BaSrTi2O6 (I4mm), under uniaxial strain of -2% in the [100] direction by PET-OMAD-S+D3(BJ) (machine-learned potential) -> E(ε) − E(0) 4.409 meV per atom, tension-positive uniaxial stress -5.955 GPa
MgSiN2 (R3m), -1.5% biaxial strain in the (0001) plane by PBE -> E(ε) − E(0) 6.210 meV per atom, direction-averaged in-plane stress σ_ip (positive for tension) -6.023 GPa
NiCo5Pd2 (P3m1), (0001)-plane biaxial strain: +3% by EAM (force field) -> E(ε) − E(0) 18.79 meV per atom, direction-averaged in-plane stress σ_ip (positive for tension) 7.697 GPa
NbMoV2O8 (Pmmm), (001)-plane biaxial strain: -1.6% by SevenNet-l3i5 (machine-learned potential) -> E(ε) − E(0) 7.778 meV per atom, direction-averaged in-plane stress σ_ip (positive for tension) -7.469 GPa
lonsdaleite (C) (P63/mmc), +0.8% biaxial strain in the (0001) plane by LCBOP (force field) -> E(ε) − E(0) 2.760 meV per atom, direction-averaged in-plane stress σ_ip (positive for tension) 9.601 GPa
wurtzite AlN (P63mc), +1.5% biaxial strain in the (0001) plane by LDA -> E(ε) − E(0) 6.451 meV per atom, direction-averaged in-plane stress σ_ip (positive for tension) 6.620 GPa
SrMg3 (P63/mmc), (0001)-plane biaxial strain: +2.25% by MACE-MPA-0 (machine-learned potential) -> E(ε) − E(0) 2.974 meV per atom, direction-averaged in-plane stress σ_ip (positive for tension) 0.675 GPa
MgTaNbO6 (P-421m), [001] axis strained by -2.4%, remaining dimensions unchanged by r2SCAN -> E(ε) − E(0) 8.742 meV per atom, tension-positive uniaxial stress -10.50 GPa
MgZnO2 (Cm), under uniaxial strain of -1% in the [100] direction by PBE -> E(ε) − E(0) 0.459 meV per atom, tension-positive uniaxial stress -1.149 GPa
B8N7P (Cm), under uniaxial strain of -1.6% in the [100] direction by PET-MAD-S 1.6 (machine-learned potential) -> E(ε) − E(0) 4.272 meV per atom, tension-positive uniaxial stress -13.27 GPa
Cd3S2Se (P-3m1), (10-10)-plane biaxial strain: +1% by PBEsol+SOC (remark: doubtful: it includes the strain energy of another functional's geometry) -> E(ε) − E(0) 1.996 meV per atom
wurtzite InAs (P63mc), -2% biaxial strain in the (0001) plane by PBE -> E(ε) − E(0) 8.187 meV per atom, direction-averaged in-plane stress σ_ip (positive for tension) -2.262 GPa
WMoSe2Te2 (P-6m2), (0001)-plane biaxial strain: +1% by r²SCAN+D3(BJ) -> E(ε) − E(0) 2.562 meV per atom, direction-averaged in-plane stress σ_ip (positive for tension) 1.858 GPa
InGaAlSb3 (Imm2), [001] axis strained by +1%, remaining dimensions unchanged by PBEsol -> E(ε) − E(0) 0.690 meV per atom, tension-positive uniaxial stress 0.717 GPa
GeSiO4 (C2221), (001)-plane biaxial strain: +1% by PBEsol -> E(ε) − E(0) 0.353 meV per atom, direction-averaged in-plane stress σ_ip (positive for tension) 0.521 GPa
pyrite-type PdSe2, (110)-plane biaxial strain: -1.5% by PET-OMAD-S (machine-learned potential) -> E(ε) − E(0) 2.389 meV per atom, direction-averaged in-plane stress σ_ip (positive for tension) -1.323 GPa
Co2Ni3Si10 (Immm), +2.4% uniaxial strain along [010] by GFN1-xTB (tight binding) -> E(ε) − E(0) 0.724 meV per atom, tension-positive uniaxial stress 0.768 GPa
KLaTi2O6 (Amm2), +2% uniaxial strain along [001] by MACE-MPA-0+D3(BJ) (machine-learned potential) (remark: doubtful) -> E(ε) − E(0) 3.243 meV per atom, tension-positive uniaxial stress 3.896 GPa
wurtzite MgTe, +2% biaxial strain in (11-20), no Poisson relaxation by PBE -> E(ε) − E(0) 6.301 meV per atom, direction-averaged in-plane stress σ_ip (positive for tension) 1.427 GPa
Al2PAs (R3m), +1.5% uniaxial strain along [11-20], other dimensions held by PBE+D4 -> E(ε) − E(0) 2.202 meV per atom, tension-positive uniaxial stress 2.159 GPa
Cu7Al2Ga2 (P-6m2), under uniaxial strain of +1% in the [1-100] direction by PET-MAD-S 1.6 (machine-learned potential) -> E(ε) − E(0) 0.658 meV per atom, tension-positive uniaxial stress 1.655 GPa
tetragonal Mg2TiO4, (001)-plane biaxial strain: -4.5% by PET-OMat-S (machine-learned potential) -> E(ε) − E(0) 29.33 meV per atom, direction-averaged in-plane stress σ_ip (positive for tension) -10.01 GPa
InAlN2 (Pmc21), +2.4% biaxial strain in the (001) plane by PET-OMat-S (machine-learned potential) -> E(ε) − E(0) 14.33 meV per atom, direction-averaged in-plane stress σ_ip (positive for tension) 6.988 GPa
stannite Cu2MnSnS4, (001)-plane biaxial strain: +1.5% by PET-OMat-S (machine-learned potential) -> E(ε) − E(0) 2.029 meV per atom, direction-averaged in-plane stress σ_ip (positive for tension) 1.020 GPa